r2SCAN+rVV10 run on (101)-oriented alpha-cristobalite SiO2 with 4.9 Q3 Si-OH surface sites per nm², band of the O-H stretch of weakly hydrogen-bonded OH bonded to Si (one mode per cell) at the reacting site before the step O-SiMe3* + SiH2(NEt2)2 → O-SiH2(NEt2)* + SiMe3(NEt2) (earlier: SiMe3(NMe2) binds at O-H and loses NMe2 as HNMe2), 1.6 nm² cell (remark: such values missed their lab check in r2SCAN+rVV10; rough for a hydrogen-bonded group) finished: anharmonic wavenumber (Morse estimate) = 3497 cm-1
r2SCAN+rVV10 run on β-Si3N4(0001) with 6.0 OH and 6.0 NH per nm², band of the O-H stretch of hydrogen-bonded OH bonded to Si (2 modes per cell) at the reacting site before the step O-H* + SiMe3(NMe2) → O-SiMe3* + HNMe2, 1.5 nm² cell (remark: such values missed their lab check in r2SCAN+rVV10; rough for a hydrogen-bonded group) finished: anharmonic wavenumber (Morse estimate) = 3399 cm-1
r2SCAN+rVV10 run on α-Al2O3(0001) (hydroxylated, bridging OH: 15.3 nm⁻²), band of the O-H stretch of hydrogen-bonded OH bonded to two Al and Ru (the higher in wavenumber of 2 such; one mode per cell) at the reacting site after the step O-H* + Ru(EtCp)2 → O-Ru(EtCp)* + EtCpH, 1.4 nm² cell (remark: such values missed their lab check in r2SCAN+rVV10; the product may have lower forms; rough for a hydrogen-bonded group) finished: anharmonic wavenumber (Morse estimate) = 3421 cm-1
r2SCAN+rVV10 run on amorphous InGaZnO4 with 6.9 OH per nm², band of the O-H stretch of weakly hydrogen-bonded OH bonded to Ga and In (one mode per cell) at the reacting site after the step O-Si(SiCl3)Cl2* + H2O → O-Si(SiCl3)Cl(OH)* + HCl (earlier: Si2Cl6 binds at O-H and loses Cl as HCl; SiCl3 = trichlorosilyl), 1.2 nm² cell (remark: such values missed their lab check in r2SCAN+rVV10; one small patch, and a learned potential made the glass; the product may have lower forms; rough for a hydrogen-bonded group) finished: anharmonic wavenumber (Morse estimate) = 3524 cm-1